Calculated properties

LiHgCl3 in #12 by r²SCAN+D3(BJ) (remark: doubtful) => hole conductivity effective mass (directional harmonic mean) 1.606 m0